Simulation summary

Mg2Y (P63/mmc) | LDA | DOS near EF (about ±0.2 eV): 0.910 states/eV per atom
MgAl3 (Cmmm), +1.5% biaxial strain in the (001) plane | PBE | DOS near EF (about ±0.2 eV): 0.410 states/eV per atom | average in-plane stress (σxx + σyy)/2 (tensile > 0): 1.352 GPa
LaMnGa2 (P4/mmm) | PBEsol | DOS near EF (about ±0.2 eV): 0.846 states/eV per atom | spin polarisation of the electronic states near the Fermi level: -35.44 % | largest local spin magnetic moment μ_spin: 3.083 μ_B
CuInO2 (P4mm) | PBE+D3(BJ) | DOS near EF (about ±0.2 eV): 0.295 states/eV per atom | mean Fermi velocity ⟨vF⟩: 5.752 10⁵ m/s